{"compound": "rutile SnO₂", "system": "Al_Sn–Ta_Sn pair, charge +1, spin 1/2, about Cs symmetry, nucleus: Ta with 6 O at 1.92 to 2.06 Å, part of the defect, 4.7 Å from the atom with the most spin", "method": "HSE06", "remark": "transition-metal guests' couplings missed their lab check; the isotropic part lacks core polarization; in a test radical the isotropic part was over 25% off the all-electron value", "dipolar hyperfine coupling constant of ¹⁸¹Ta (T in A∥ = a_iso + 2T) [MHz]": 0.08}
{"compound": "monoclinic HfO2", "space_group": "P21/c", "system": "C on O's site next to Ta on Hf's site, charge 0, spin 1/2, on the O site with 4 Hf at a mean 2.20 Å, about C1 symmetry, nucleus: Ta with 6 O at 1.96 to 2.26 Å and 1 C at 2.03 Å, part of the defect, 2.03 Å from the atom with the most spin", "method": "HSE06", "remark": "transition-metal guests' couplings missed their lab check; this charge is never the stable one; the isotropic part lacks core polarization; in a test radical the isotropic part was over 25% off the all-electron value", "dipolar hyperfine coupling constant of ¹⁸¹Ta (T in A∥ = a_iso + 2T) [MHz]": 3.83}
{"compound": "HfZrO4", "space_group": "Pc", "system": "Ta on Hf's site next to interstitial O, polar orthorhombic phase, Hf and Zr in alternate (001) planes, charge -2, spin 1/2, about C1 symmetry, nucleus: Ta with 8 O at 2.00 to 2.65 Å, part of the defect and with the most spin", "method": "PBEsol on HSE06 geometries", "remark": "transition-metal guests' couplings missed their lab check; the orbital term is left out, and may be large; the isotropic part lacks core polarization", "dipolar hyperfine coupling constant of ¹⁸¹Ta (T in A∥ = a_iso + 2T) [MHz]": 53.1}